Computed values

Zn located at the Σ7 (0001) twist grain boundary of hcp Ru, area per solute atom of 1.33 nm²; DFT (PBEsol) (remark: the same calculation in r2SCAN missed its lab check); segregation energy from a substitutional site in bulk Ru (negative if bound) (most stable site) -0.66 eV
P segregated to the coincidence interface between Ru(0001) and TiN(001), substituting on the most open Ru site, one solute atom per 1.01 nm², matched at 16:11 surface cells, rotated by 4.3°, TiN strained by 3.1% and -0.2%; r2SCAN meta-GGA (remark: not checked against measurements; an idealized interface, with no sites tried inside the TiN); segregation energy from a substitutional site in bulk Ru (negative if bound) -0.48 eV
Sn-doped Ru(0001)/bilayer graphene coincidence interface, area per solute 0.82 nm², commensurate at 13:16 surface cells, twist angle of 13.9°, in-plane strains of -1% and -1% in the graphene; RPBE+D4 (remark: not checked against measurements; an idealized interface, with no sites tried inside the graphene; its dispersion energy is unsure; its electronic state is unsure); segregation energy from a substitutional site in bulk Ru (negative if bound) (most stable site) -1.77 eV
Zn at the coincidence interface of Ru(0001) with Ta-terminated WC-type TaN(0001), one solute atom per 1.01 nm², matched at 16:13 surface cells, rotated by 13.9°, TaN strained by 2.2% and 2.2%; DFT (PBEsol) (remark: not checked against measurements; an idealized interface, with no sites tried inside the TaN); segregation energy from a substitutional site in bulk Ru (negative if bound) (most stable site) -0.60 eV
F at the coincidence interface of Ru(0001) with Ti(0001), one solute atom per 1.01 nm², matched at 16:13 surface cells, rotated by 13.9°, Ti strained by 2.2% and 2.2%; r2SCAN meta-GGA (remark: not checked against measurements; an idealized interface, with no sites tried inside the Ti; a lower structure may exist; a lower, rearranged form isn't counted); segregation energy from a substitutional site in bulk Ru (negative if bound) (most stable site) -5.47 eV
V at the coincidence interface of Ru(0001) with β-Si3N4(0001), 1.58 nm² of interface per solute atom, surface cell ratio 25:3, relative rotation 30°, residual Si3N4 strain 2.6% / 2.6%; DFT (PBEsol) (remark: not checked against measurements; an idealized interface, with no sites tried inside the Si3N4); segregation energy from a substitutional site in bulk Ru (negative if bound) (most stable site) -0.61 eV